r²SCAN gives the (010) surface of CdCs2AsH (No. 11) (4.5 Å film) an electron affinity (EA) of 1.33 eV.